- rhombohedral SrFeF6 (No. 148): AM05 near-E_F spin polarization -100 %, maximum local spin moment 1.723 Bohr magnetons
- Y2MoO2 (I4/mmm): SCAN+rVV10 (remark: not the ground state; doubtful) near-E_F spin polarization -37.37 %
- cubic Co8Si3Ge (No. 221): GGA-PBEsol (remark: doubtful) near-E_F spin polarization -18.24 %, maximum local spin moment 0.197 Bohr magnetons
- tetragonal Ti4WCo5 (No. 123): AM05 (remark: doubtful) near-E_F spin polarization 2.90 %
- tetragonal Ti5Co (No. 123): HSE near-E_F spin polarization 3.28 %, maximum local spin moment 1.638 Bohr magnetons
- monoclinic Zr2CuPdAl2 (No. 12): GGA-PBEsol near-E_F spin polarization 9.46 %, Voigt–Reuss–Hill shear modulus 70.79 GPa, Hill Young's modulus E_H 181.6 GPa, Poisson's ratio (Hill) 0.282, longitudinal wave velocity of the polycrystalline aggregate 5.818 km/s, shear sound speed (polycrystalline) 3.204 km/s
- cubic CoPdAs (No. 216), constrained to the RuPdAs lattice: r²SCAN near-E_F spin polarization -19.47 %, maximum local spin moment 1.438 Bohr magnetons
- trigonal Re3Se4Te2 (No. 164): rVV10 (remark: doubtful) near-E_F spin polarization 63.67 %, maximum local spin moment 0.764 Bohr magnetons